{"formula": "Fr2PtH2(100)", "sg": "No. 139", "case": "slab thickness = 8.8 Å", "xc": "DFT-HSE06", "calculated band gap [eV]": 1.0}
{"formula": "Hf3TiN4", "sg": "No. 12", "case": "B_{N} center (site 1 of 5), 1 of 24 replaced", "xc": "HSEsol", "density of states within about 0.4 eV of the Fermi level [states/eV per atom]": 0.281}
{"formula": "Mg5La4Y", "sg": "No. 123", "xc": "vdW-DF2", "density of states within about 0.2 eV of the Fermi level [states/eV per atom]": 1.149}
{"formula": "Cd3Y4Ag", "sg": "No. 123", "xc": "PET-MAD-S 1.6 (machine-learned potential)", "volume [Å³/atom]": 26}
{"formula": "BaSrAgB2S6", "sg": "No. 8", "xc": "DFT-HSE06", "remark": "doubtful: it includes the strain energy of another functional's geometry", "formation energy [eV/atom]": -1.1}
{"formula": "CaCu2Ge", "sg": "No. 194", "case": "neutral Cu_{i} center, periodic cell with 32 atoms", "xc": "DFT-HSE06", "density of states within about 0.4 eV of the Fermi level [states/eV per atom]": 0.226}
{"formula": "Zn5STe4(100)", "sg": "No. 44", "case": "slab thickness = 4.2 Å", "xc": "vdW-DF2", "ionization potential [eV]": 5.8}
{"formula": "In2TeS", "sg": "R3m", "case": "sheet, 3 layers", "xc": "HSE06+D3", "remark": "doubtful", "electron affinity [eV]": 5.2}
{"formula": "Ru2Ir2Co5Pt", "sg": "No. 12", "xc": "DFT-PBEsol", "volume [Å³/atom]": 12}
{"formula": "CaRhSn2", "case": "(001) film, about 15 Å thick, with Ga for the outermost Sn", "xc": "DFT-r2SCAN", "calculated band gap [eV]": 0.0}
{"formula": "Mo3Pd13", "sg": "No. 38", "case": "Pt_{Pd} center (site 1 of 7), 1 of 26 replaced", "xc": "DFT-PBEsol", "substitution energy [eV]": -0.2}
{"formula": "Bi5Se8", "sg": "F-43m", "xc": "DFT-PBEsol", "volume [Å³/atom]": 33}
{"formula": "AuSb", "sg": "No. 166", "xc": "SevenNet-0 (machine-learned potential)", "volume [Å³/atom]": 24}
{"formula": "Mo8Ru(110)", "sg": "No. 139", "case": "slab thickness = 19.8 Å", "xc": "HISS", "remark": "doubtful: it includes the strain energy of another functional's geometry", "surface energy [J/m2]": 3.6}
{"formula": "MnCo2Al", "sg": "No. 225", "case": "Si_{Al} center, 1 of 8 replaced", "xc": "PBEsol+DMFT", "largest lasting moment of a d shell in the paramagnet [μB]": 3.316, "largest instantaneous moment of a d shell [μB]": 3.521}
{"formula": "BaFeSi3", "sg": "I4mm", "case": "(100) surface, 10.6 Å film", "xc": "HISS", "remark": "doubtful: it includes the strain energy of another functional's geometry", "surface energy [J/m2]": -0.8}
{"formula": "SrMgNiGa", "sg": "R3m", "xc": "DFT-PBEsol", "density of states within about 0.4 eV of the Fermi level [states/eV per atom]": 0.644}
{"formula": "Cu4Zn2Sn2TeS5Se2", "sg": "P1", "case": "close pair", "xc": "DFT-HSE06", "lattice constant a [Å]": 7.938, "lattice constant b [Å]": 10.49, "lattice constant c [Å]": 10.48, "shortest distance between the two Te atoms [Å]": 3.642}
{"formula": "InAl3P2As2", "sg": "No. 160", "case": "Se_{P} center (site 3 of 4), Se doping level: 25%", "xc": "DFT (LDA)", "calculated widest gap near the Fermi level [eV]": 0.332, "calculated gap between filled and empty levels [eV]": 0.000}
{"formula": "TaMoS4", "sg": "No. 160", "case": "neutral V_{S} center (site 2 of 4), 24-atom supercell, elemental reference states", "xc": "r2SCAN+D3(BJ)-ATM+SOC", "formation energy [eV]": 3.0}
{"formula": "Mg3Y3CuZnAl", "sg": "P-6", "case": "La substituting for Y, 1 in 9", "xc": "r2SCAN+SOC", "density of states within about 0.4 eV of the Fermi level [states/eV per atom]": 0.710}
{"formula": "Fe3Ni5", "sg": "R3m", "case": "Al substituting for Ni (site 1 of 5), 5% Al", "xc": "DFT-PBEsol", "lattice constant a [Å]": 2.463, "lattice constant c [Å]": 48.98, "mean distance from the doped site to its 12 nearest neighbours [Å]": 2.501, "change in volume per atom [%]": 0.373}
{"formula": "MgAgCu2(100)", "sg": "No. 139", "case": "slab thickness = 3.8 Å", "xc": "DFT-PBEsol", "calculated band gap [eV]": 0.0}
{"formula": "La2Pd6B(0001)", "sg": "No. 164", "case": "slab thickness = 10.6 Å", "xc": "DFT-HSE06", "work function [eV]": 3.6}
{"formula": "CaCu2As2", "sg": "No. 164", "xc": "PET-OMAD-S (machine-learned potential)", "remark": "doubtful: the cell is unstable against strain in DFT", "shear modulus (Hill average) [GPa]": 25.02, "Young's modulus (Hill average) [GPa]": 67.27, "elastic constant C11 [GPa]": 108.5, "elastic constant C12 [GPa]": 51.84, "elastic constant C13 [GPa]": 57.23, "elastic constant C33 [GPa]": 98.58}
{"formula": "NbW6Mo", "sg": "No. 65", "case": "Hf_{W} center (site 2 of 3), 1 of 24 replaced", "xc": "PET-OMat-S (machine-learned potential)", "substitution energy [eV]": 0.0}
{"formula": "CaLa2InO", "sg": "No. 123", "case": "neutral In_{La} center, periodic cell with 30 atoms", "xc": "DFT-r2SCAN", "density of states within about 0.4 eV of the Fermi level [states/eV per atom]": 0.550}
{"formula": "Ti4InSnC2(11-20)", "sg": "No. 187", "case": "slab thickness = 4.7 Å", "xc": "DFT-HSE06", "work function [eV]": 3.7}
{"formula": "YNi4GaAl2", "sg": "R-3m", "case": "(11-20) surface, 6.0 Å film", "xc": "DFT-r2SCAN", "density of states within about 0.2 eV of the Fermi level [states/eV per atom]": 0.591}
{"formula": "TiNb2Si2(101)", "sg": "No. 127", "case": "slab thickness = 9.2 Å", "xc": "DFT-r2SCAN", "surface energy [J/m2]": 2.8}
{"formula": "Sc3HfCo4", "sg": "Pmmm", "case": "neutral Sc vacancy (8-fold site), 32-atom cell", "xc": "DFT-PBEsol", "density of states within about 0.4 eV of the Fermi level [states/eV per atom]": 0.628, "net spin moment of the cell [μB]": 0.000, "largest spin moment on one atom [μB]": 0.000}
{"formula": "CaZnAl(100)", "sg": "No. 44", "case": "slab thickness = 6.8 Å", "xc": "DFT-PBEsol", "work function [eV]": 3.6}